| formula | symmetry | case | method | ground-state q_Bader(Ge) [e] | change in Ge Bader charge relative to the perfect crystal [e] |
|---|---|---|---|---|---|
| diamond-cubic Ge | Fd-3m | Ga on Ge's site next to Si on Ge's site, at the measured lattice, charge -1, atom: Ge with 1 Ga at 2.43 Å and 3 Ge at 2.44 to 2.45 Å, 2.4 Å from the defect | DFT (r2SCAN) | -0.09 | -0.09 |